Calculated properties

When wurtzite AlN with 25% Nd on the cation sublattice (stress-free, one quasi-random Al36Nd12N48 cell) is calculated with HSE06 (remark: the same calculation in r2SCAN+rVV10 missed its lab check), the kt² is 6.0 %.

When Ca and Hf co-doped wurtzite GaN (8.33% and 8.33% of cation sites, respectively) ((0001) film at -2% biaxial strain, one quasi-random Ga40Ca4Hf4N48 cell) is calculated with r2SCAN+rVV10 (remark: not checked against measurements), the kt² is 1.5 %.

When wurtzite Al0.75Sc0.25N with 12.5% Gd on the cation sublattice (stress-free, one quasi-random Al30Sc12Gd6N48 cell) is calculated with PBEsol (remark: the same calculation in r2SCAN+rVV10 missed its lab check), the kt² is 21.2 %.

We ran PBEsol on wurtzite Al0.75Sc0.25N with Be on 6.25% of the cation sites and compensating vacancies on 2.08% of the N sites (stress-free, one quasi-random Al33Sc12Be3N47 cell) (remark: the same calculation in r2SCAN+rVV10 missed its lab check) and found that its kt² is 16.4 %.